{"compound": "Si: silicon with 2 Pd and 1 H added, in charge state +1, structure a65205", "method": "r²SCAN", "E − E_start [eV]": -0.77}
{"compound": "HfO2: the (−111) surface of monoclinic HfO2 with 1 O and 4 H added, structure f19574", "method": "PBEsol", "E − E_start [eV]": -1.99}